CH$_{3}$CNCH$_{3}$ adsorbed on the (100) facet of NiAl with Al as the terminating layer by rev-vdW-DF2 -> shortest bond from adsorbate C to surface Al 2.07 Å, shortest bond from adsorbate N to surface Al 2.00 Å, C-C bond length within the adsorbate 1.52 Å, longest C-N bond length within the adsorbate 1.55 Å
CHCHCHC adsorbed on Al/Cu-terminated θ-CuAl2(101) by rev-vdW-DF2 -> shortest bond from adsorbate C to surface Al 1.94 Å, shortest bond from adsorbate C to surface Cu 2.16 Å, longest C-C bond length within the adsorbate 1.43 Å, longest C-H bond length within the adsorbate 1.10 Å